{"formula": "4H-SiC", "sg": "P63mc", "case": "Hf on C's site, on the 2b site with 4 Si neighbours at a mean 1.88 Å", "xc": "DD-RSH-CAM", "Hf–Si nearest-neighbour bond length for charge 0 [Å]": 2.33, "displacement of Hf from the lattice site in charge state 0 [Å]": 1.07, "Hf–C nearest-neighbour bond length for charge -1 [Å]": 2.32, "displacement of Hf from the lattice site in charge state -1 [Å]": 1.34}